Relaxed structures from a DFT study of MoI4 adsorbed on Mo(110) precovered with 10.7 CO per nm²

They can include metastable forms and reference structures, such as a clean host or a free molecule. Learned potentials proposed many of the starting structures, and made any amorphous part.

A slab (C12I4Mo65O12), relaxed in rev-vdW-DF2 with the first 32 atoms held:
93
Lattice="10.9074 0 0 -3.6358 10.2836 0 0 0 30" pbc="T T F"
Mo 0 0 6
Mo 2.727 0 6
Mo 5.454 0 6
Mo 8.181 0 6
Mo -0.909 2.571 6
Mo 1.818 2.571 6
Mo 4.545 2.571 6
Mo 7.272 2.571 6
Mo -1.818 5.142 6
Mo 0.909 5.142 6
Mo 3.636 5.142 6
Mo 6.363 5.142 6
Mo -2.727 7.713 6
Mo 0 7.713 6
Mo 2.727 7.713 6
Mo 5.454 7.713 6
Mo 0.909 1.285 8.226
Mo 3.636 1.285 8.226
Mo 6.363 1.285 8.226
Mo 9.089 1.285 8.226
Mo 0 3.856 8.226
Mo 2.727 3.856 8.226
Mo 5.454 3.856 8.226
Mo 8.181 3.856 8.226
Mo -0.909 6.427 8.226
Mo 1.818 6.427 8.226
Mo 4.545 6.427 8.226
Mo 7.272 6.427 8.226
Mo -1.818 8.998 8.226
Mo 0.909 8.998 8.226
Mo 3.636 8.998 8.226
Mo 6.363 8.998 8.226
Mo 1.813 2.568 10.422
Mo 4.525 2.558 10.446
Mo -1.811 5.14 10.435
Mo -2.717 7.713 10.441
Mo -3.624 10.264 10.408
Mo 1.82 10.268 10.436
Mo 2.735 0 10.45
Mo 8.192 0.008 10.466
Mo 7.243 2.561 10.469
Mo 9.99 2.583 10.481
Mo 0.922 5.141 10.462
Mo 3.648 5.143 10.48
Mo 6.369 5.16 10.457
Mo 0.007 7.706 10.458
Mo 2.737 7.711 10.465
Mo 5.441 7.707 10.454
Mo 9.121 1.247 12.63
Mo 3.641 1.3 12.602
Mo 7.233 6.425 12.59
Mo 0.932 1.323 12.659
Mo 6.409 1.364 12.671
Mo 8.216 3.849 12.68
Mo 0.03 3.853 12.668
Mo 2.748 3.858 12.71
Mo 5.419 3.866 12.727
Mo -0.945 6.405 12.717
Mo 1.807 6.401 12.717
Mo -1.823 9.021 12.695
Mo 0.918 9.028 12.682
Mo 3.63 9.023 12.694
Mo 6.381 9.023 12.676
Mo 4.517 6.473 12.768
C 7.872 2.236 14.081
C 4.654 2.586 14.183
C -1.284 4.327 14.207
C -1.842 7.052 14.407
C 0.041 9.607 14.419
C -2.7 9.687 14.414
C 2.766 9.808 14.365
C 0.675 2.134 14.484
C 0.894 6.809 14.488
C 3.621 7.197 14.473
C 5.54 9.501 14.454
C 2.441 4.425 14.636
I 6.118 5.42 14.945
O 4.486 2.257 15.319
O 7.947 2.332 15.353
O -1.368 4.294 15.467
O -2.113 7.173 15.539
O 2.604 10.097 15.489
O 0.621 2.355 15.629
O 0.704 6.916 15.635
O 3.465 7.349 15.624
O 5.334 9.675 15.59
O -2.845 9.81 15.569
O -0.136 9.827 15.551
O 2.412 4.564 15.785
Mo 8.465 3.348 16.923
I 6.136 3.096 18.074
I 9.777 1.519 18.157
I -1.715 5.4 18.401

A slab (C12I4Mo65O12), relaxed in rev-vdW-DF2 with the first 32 atoms held:
93
Lattice="10.9074 0 0 -3.6358 10.2836 0 0 0 30" pbc="T T F"
Mo 0 0 6
Mo 2.727 0 6
Mo 5.454 0 6
Mo 8.181 0 6
Mo -0.909 2.571 6
Mo 1.818 2.571 6
Mo 4.545 2.571 6
Mo 7.272 2.571 6
Mo -1.818 5.142 6
Mo 0.909 5.142 6
Mo 3.636 5.142 6
Mo 6.363 5.142 6
Mo -2.727 7.713 6
Mo 0 7.713 6
Mo 2.727 7.713 6
Mo 5.454 7.713 6
Mo 0.909 1.285 8.226
Mo 3.636 1.285 8.226
Mo 6.363 1.285 8.226
Mo 9.089 1.285 8.226
Mo 0 3.856 8.226
Mo 2.727 3.856 8.226
Mo 5.454 3.856 8.226
Mo 8.181 3.856 8.226
Mo -0.909 6.427 8.226
Mo 1.818 6.427 8.226
Mo 4.545 6.427 8.226
Mo 7.272 6.427 8.226
Mo -1.818 8.998 8.226
Mo 0.909 8.998 8.226
Mo 3.636 8.998 8.226
Mo 6.363 8.998 8.226
Mo 1.813 2.568 10.423
Mo 4.524 2.558 10.446
Mo -1.812 5.14 10.435
Mo -2.718 7.713 10.44
Mo -3.624 10.264 10.409
Mo 1.819 10.267 10.436
Mo 2.734 0.001 10.45
Mo 8.191 0.007 10.467
Mo 7.242 2.561 10.47
Mo 9.989 2.582 10.481
Mo 0.922 5.14 10.462
Mo 3.648 5.143 10.479
Mo 6.369 5.16 10.457
Mo 0.007 7.705 10.457
Mo 2.736 7.71 10.465
Mo 5.44 7.707 10.454
Mo 9.118 1.246 12.63
Mo 3.639 1.298 12.602
Mo 7.232 6.423 12.589
Mo 0.928 1.318 12.658
Mo 6.406 1.362 12.672
Mo 8.214 3.848 12.681
Mo 0.028 3.851 12.668
Mo 2.744 3.855 12.711
Mo 5.416 3.863 12.727
Mo -0.945 6.404 12.716
Mo 1.806 6.402 12.716
Mo -1.824 9.018 12.695
Mo 0.916 9.027 12.682
Mo 3.629 9.022 12.694
Mo 6.379 9.02 12.676
Mo 4.516 6.471 12.768
C 7.864 2.236 14.081
C 4.63 2.602 14.184
C -1.285 4.324 14.21
C -1.842 7.046 14.407
C 0.037 9.616 14.415
C -2.703 9.674 14.416
C 2.764 9.804 14.366
C 0.632 2.111 14.484
C 0.893 6.828 14.483
C 3.619 7.183 14.475
C 5.536 9.496 14.453
C 2.39 4.412 14.633
I 6.119 5.418 14.943
O 4.46 2.27 15.319
O 7.941 2.331 15.353
O -1.372 4.293 15.468
O -2.113 7.164 15.54
O -0.141 9.839 15.546
O 2.601 10.094 15.489
O 0.565 2.325 15.63
O 0.704 6.941 15.63
O 3.462 7.335 15.626
O 5.33 9.67 15.59
O -2.849 9.794 15.571
O 2.34 4.548 15.782
Mo 8.458 3.345 16.924
I 6.122 3.108 18.066
I 9.745 1.508 18.173
I -1.714 5.394 18.403

A slab (C12I4Mo65O12, net moment 0.9 μB), relaxed in rev-vdW-DF2 with the first 32 atoms held:
93
Lattice="10.9074 0 0 -3.6358 10.2836 0 0 0 30" pbc="T T F"
Mo 0 0 6
Mo 2.727 0 6
Mo 5.454 0 6
Mo 8.181 0 6
Mo -0.909 2.571 6
Mo 1.818 2.571 6
Mo 4.545 2.571 6
Mo 7.272 2.571 6
Mo -1.818 5.142 6
Mo 0.909 5.142 6
Mo 3.636 5.142 6
Mo 6.363 5.142 6
Mo -2.727 7.713 6
Mo 0 7.713 6
Mo 2.727 7.713 6
Mo 5.454 7.713 6
Mo 0.909 1.285 8.226
Mo 3.636 1.285 8.226
Mo 6.363 1.285 8.226
Mo 9.089 1.285 8.226
Mo 0 3.856 8.226
Mo 2.727 3.856 8.226
Mo 5.454 3.856 8.226
Mo 8.181 3.856 8.226
Mo -0.909 6.427 8.226
Mo 1.818 6.427 8.226
Mo 4.545 6.427 8.226
Mo 7.272 6.427 8.226
Mo -1.818 8.998 8.226
Mo 0.909 8.998 8.226
Mo 3.636 8.998 8.226
Mo 6.363 8.998 8.226
Mo 1.8 2.577 10.43
Mo 0.915 5.14 10.439
Mo 3.638 5.133 10.443
Mo 9.092 5.129 10.447
Mo 0.022 7.704 10.435
Mo 5.448 7.721 10.431
Mo 1.824 10.277 10.436
Mo 7.268 10.274 10.403
Mo 8.192 0.004 10.477
Mo 4.524 2.566 10.455
Mo 7.251 2.578 10.511
Mo 9.983 2.577 10.474
Mo 6.38 5.154 10.482
Mo -2.718 7.723 10.473
Mo 2.728 7.714 10.458
Mo -0.905 10.274 10.458
Mo 0.921 1.292 12.631
Mo 3.626 1.296 12.604
Mo 9.143 1.255 12.645
Mo -0.899 6.395 12.64
Mo 7.238 6.399 12.628
Mo -1.817 8.999 12.61
Mo 6.372 1.326 12.66
Mo -0.007 3.802 12.708
Mo 2.719 3.864 12.722
Mo 5.395 3.888 12.742
Mo 1.847 6.425 12.69
Mo 4.529 6.456 12.664
Mo 0.9 9.02 12.682
Mo 3.627 9.016 12.7
Mo 6.378 9.006 12.742
Mo 8.183 3.807 12.783
C 7.816 2.087 14.083
C 4.276 2.785 14.189
C -0.127 9.617 14.332
C 7.501 8.666 14.421
C 5.34 9.618 14.409
C 2.665 9.692 14.369
C -0.918 3.745 14.486
C 1.298 7.118 14.522
C 1.99 4.373 14.556
C -1.357 6.628 14.585
C 4.116 6.854 14.618
C 1.076 1.464 14.659
I 6.715 4.945 15.007
O 4.19 2.478 15.344
O 7.808 2.041 15.369
O -0.42 9.814 15.448
O 2.45 9.968 15.488
O 7.752 8.636 15.563
O 5.174 9.794 15.556
O -1.121 3.636 15.668
O 1.828 4.477 15.702
O -1.453 6.688 15.737
O 1.21 7.313 15.665
O 1.166 1.539 15.806
O 4.035 6.994 15.767
Mo 8.154 2.878 17.054
I 5.916 2.228 18.182
I 9.713 1.219 18.277
I 8.623 5.031 18.466

A slab (C12I4Mo65O12, net moment 1.6 μB), relaxed in rev-vdW-DF2 with the first 32 atoms held:
93
Lattice="10.9074 0 0 -3.6358 10.2836 0 0 0 30" pbc="T T F"
Mo 0 0 6
Mo 2.727 0 6
Mo 5.454 0 6
Mo 8.181 0 6
Mo -0.909 2.571 6
Mo 1.818 2.571 6
Mo 4.545 2.571 6
Mo 7.272 2.571 6
Mo -1.818 5.142 6
Mo 0.909 5.142 6
Mo 3.636 5.142 6
Mo 6.363 5.142 6
Mo -2.727 7.713 6
Mo 0 7.713 6
Mo 2.727 7.713 6
Mo 5.454 7.713 6
Mo 0.909 1.285 8.226
Mo 3.636 1.285 8.226
Mo 6.363 1.285 8.226
Mo 9.089 1.285 8.226
Mo 0 3.856 8.226
Mo 2.727 3.856 8.226
Mo 5.454 3.856 8.226
Mo 8.181 3.856 8.226
Mo -0.909 6.427 8.226
Mo 1.818 6.427 8.226
Mo 4.545 6.427 8.226
Mo 7.272 6.427 8.226
Mo -1.818 8.998 8.226
Mo 0.909 8.998 8.226
Mo 3.636 8.998 8.226
Mo 6.363 8.998 8.226
Mo 5.443 0.009 10.418
Mo 7.26 2.579 10.418
Mo 9.078 5.149 10.415
Mo -0.011 7.722 10.415
Mo 8.18 0 10.488
Mo -0.909 2.57 10.488
Mo 1.838 2.556 10.457
Mo 4.547 2.568 10.461
Mo 0.91 5.141 10.486
Mo 3.655 5.127 10.457
Mo 6.365 5.139 10.459
Mo -2.725 7.711 10.458
Mo 2.727 7.712 10.488
Mo 5.473 7.698 10.457
Mo -3.617 10.269 10.457
Mo -0.906 10.281 10.459
Mo 9.063 1.302 12.626
Mo -0.026 3.87 12.626
Mo -0.908 6.421 12.648
Mo 1.793 6.443 12.626
Mo 3.609 9.014 12.626
Mo 0.917 1.277 12.686
Mo 3.654 1.27 12.715
Mo 6.363 1.28 12.662
Mo 5.471 3.841 12.715
Mo 2.732 3.85 12.688
Mo 8.181 3.852 12.658
Mo 4.553 6.42 12.685
Mo 7.29 6.413 12.714
Mo -1.8 8.982 12.714
Mo 0.909 8.992 12.659
Mo 6.369 8.992 12.689
C -0.054 1.945 14.321
C 1.773 4.524 14.33
C 3.598 7.109 14.321
C 5.415 9.664 14.337
C 2.947 1.76 14.56
C 4.762 4.332 14.558
C 6.596 6.902 14.561
C -2.503 9.462 14.56
C 6.136 1.415 14.689
C 7.9 4.021 14.672
C -1.111 6.535 14.667
C 0.634 9.161 14.673
O -0.437 2.198 15.406
O 1.404 4.782 15.418
O 3.232 7.383 15.406
O 5.05 9.921 15.425
O 2.75 1.893 15.7
O 4.568 4.47 15.698
O 6.406 7.034 15.703
O -2.693 9.594 15.702
O 6.06 1.459 15.841
O 7.798 4.081 15.823
O -1.171 6.566 15.823
O 0.535 9.222 15.825
I -0.757 3.75 18.518
I 1.677 7.093 18.505
I -2.473 7.561 18.94
Mo -0.453 6.09 19.486
I -0.205 5.919 22.04
